Q: What does GGA-PBEsol give for a rhombohedral Sc4Ir3Ag(11-20) slab (space group R-3m, rhombohedral) (d_slab = 11.4 Å)?
A: The density of states N(E) averaged over approximately E_F ± 0.2 eV is 0.556 states/eV per atom.

Task: estimate the GGA-PBEsol result for monoclinic InGa2PSb2 (space group Cm, monoclinic).
Answer: average volume per atom 27.2 Å3/atom

Task: estimate the r2SCAN+D3(BJ)-ATM+SOC result for the point defect Ag_Pd (next to 8 Pd and 4 Ta) in monoclinic TaPd7 (space group C2/m, monoclinic) (1/28 substitution).
Answer: density of states N(E) averaged over approximately E_F ± 0.4 eV 0.497 states/eV per atom

Task: estimate the r²SCAN result for the point defect Bi_Ca^× (site 2 of 2) in rhombohedral Ca2SnBiO6 (space group R3, rhombohedral) (30-atom cell, chemical potentials of the pure elements).
Answer: formation energy 3.70 eV